DFT-PBE run on HfPt2SSe5, two-dimensional (2D) nanosheet, uniaxial ε = +1% along the shortest lattice translation (remark: doubtful) finished: IP = 5.6 eV